Calculated properties

We ran BEEF-vdW on rescaled rev-vdW-DF2 geometries on Ir in place of one Si atom 4.5 Å below the Si-terminated IrSi(011) surface (axes b < a < c) (remark: the same calculation in rev-vdW-DF2 missed its lab check on pure metals; a whole plane shifted sideways, so it may depend on the slab's size) and found that its Ir-for-Si substitution energy vs. solid iridium and silicon is 3.19 eV.

We ran RPBE on rescaled rev-vdW-DF2 geometries on one hafnium atom incorporated on the titanium sublattice of TiSi at 0.8 Å below the Si/Ti-terminated (210) face (axes labelled so that b < c < a) (remark: the same calculation in rev-vdW-DF2 missed its lab check on pure metals) and found that its Hf-for-Ti substitution energy vs. solid hafnium and titanium is -0.02 eV and its segregation energy relative to the equivalent site 5.1 Å below the surface (negative if this site is favored) is -0.10 eV.

We ran r2SCAN+rVV10 on rescaled rev-vdW-DF2 geometries on Nb in place of one Si atom 0.3 Å below the Si-terminated C49-TiSi2(021) surface (axes a < c < b) (remark: the same calculation in rev-vdW-DF2 missed its lab check on pure metals; the real surface would probably be partly covered by its own adatoms) and found that its Nb-for-Si substitution energy vs. solid niobium and silicon is 1.44 eV and its segregation energy relative to the equivalent site 5.1 Å below the surface (negative if this site is favored) is -0.78 eV.

We ran RPBE on rescaled rev-vdW-DF2 geometries on Br in place of one Ni atom 3.4 Å below the ferromagnetic Ni(100) surface (remark: the same calculation in rev-vdW-DF2 missed its lab check on pure metals) and found that its formation energy of substitutional Br on the Ni site, with μ_Br from gas-phase HBr − ½ H2 and μ_Ni from ferromagnetic bulk Ni is 3.17 eV and its segregation energy relative to the equivalent site 5.2 Å below the surface (negative if this site is favored) is 0.00 eV.

We ran rev-vdW-DF2 on the Mg_Zr defect 1.1 Å beneath the Si-terminated (021) surface of ZrSi2 (cell axes ordered c < a < b) (remark: this method missed its lab check on pure metals) and found that its Mg-for-Zr substitution energy vs. solid magnesium and zirconium is 2.10 eV and its segregation energy relative to the equivalent site 4.6 Å below the surface (negative if this site is favored) is -0.93 eV.

When the Sc_Ta defect 4.2 Å beneath the Si-terminated (10-12) surface of TaSi2 is calculated with rev-vdW-DF2 (remark: this method missed its lab check on pure metals), the Sc-for-Ta substitution energy vs. solid scandium and tantalum is 0.32 eV.

When indium in place of an titanium atom in amorphous Ti42Si8N50 (site-averaged) is calculated with RPBE on r2SCAN geometries (remark: not checked against measurements; a learned potential made the glass), the ΔE_sub, reference: bulk In, bulk Ti is 3.82 eV.

We ran rev-vdW-DF2 on Ru(10-10) with one Ru atom 3.0 Å below the surface replaced by Zr (remark: this method missed its lab check on pure metals) and found that its Zr-for-Ru substitution energy vs. solid zirconium and ruthenium is -0.66 eV and its segregation energy relative to the equivalent site 4.6 Å below the surface (negative if this site is favored) is -0.24 eV.

When substitutional Zr on the Si site 4.5 Å below the Mo/Si-terminated (110) surface of tetragonal MoSi2 is calculated with r2SCAN+rVV10 on rescaled rev-vdW-DF2 geometries (remark: the same calculation in rev-vdW-DF2 missed its lab check on pure metals), the Zr-for-Si substitution energy vs. solid zirconium and silicon is 1.99 eV.

When Mo(100) with one Mo atom 1.4 Å below the surface replaced by Ag is calculated with rev-vdW-DF2 (remark: this method missed its lab check on pure metals; run without spin, though it may be magnetic), the Ag-for-Mo substitution energy vs. solid silver and molybdenum is 1.43 eV and the segregation energy relative to the equivalent site 4.6 Å below the surface (negative if this site is favored) is -0.57 eV.

When one zinc atom incorporated on the silicon sublattice of NiSi at 1.6 Å below the Ni/Si-terminated (010) face (b < a < c setting) is calculated with RPBE on rescaled rev-vdW-DF2 geometries (remark: the same calculation in rev-vdW-DF2 missed its lab check on pure metals), the Zn-for-Si substitution energy vs. solid zinc and silicon is 0.82 eV and the segregation energy relative to the equivalent site 5.0 Å below the surface (negative if this site is favored) is 0.14 eV.

When phosphorus in place of an niobium atom in amorphous NbN (site-averaged) is calculated with RPBE on r2SCAN geometries (remark: not checked against measurements; a learned potential made the glass), the ΔE_sub, reference: bulk P, bulk Nb is 2.63 eV.

We ran BEEF-vdW on rescaled rev-vdW-DF2 geometries on N substituting for one Sc atom in the outermost atomic layer of Sc-terminated ScSi(010) (axes labelled so that c < a < b, relaxed N sits off its lattice site) (remark: the same calculation in rev-vdW-DF2 missed its lab check on pure metals; metastable, as the impurity lies lower away from the site) and found that its reaction energy of N-for-Sc substitution by NH3 gas, with 3/2 H2(g) and solid Sc as by-products is 2.32 eV.

We ran r2SCAN+rVV10 on rescaled rev-vdW-DF2 geometries on the TiN(100) surface with one N atom 2.1 Å below it replaced by Ir (iridium relaxes away from the ideal site) (remark: the same calculation in rev-vdW-DF2 missed its lab check on pure metals) and found that its substitution energy E_sub, Ir on N site, μ_Ir = μ(bulk Ir), μ_N = μ(NH3, gas) − 3/2 μ(H2) is 6.70 eV and its segregation energy relative to the equivalent site 4.3 Å below the surface (negative if this site is favored) is -0.58 eV.

When B on Ta's site in amorphous Ta50N32O18 (mean over sites) is calculated with PBEsol on r2SCAN geometries (remark: not checked against measurements; a learned potential made the glass), the ΔE_sub, reference: bulk B, bulk Ta is 1.53 eV.

We ran DFT (r2SCAN) on Li on W's site in amorphous W36Si14N50 (mean over sites) (remark: not checked against measurements; a learned potential made the glass; the glass settled further at some sites) and found that its ΔE_sub, reference: bulk Li, bulk W is -1.29 eV.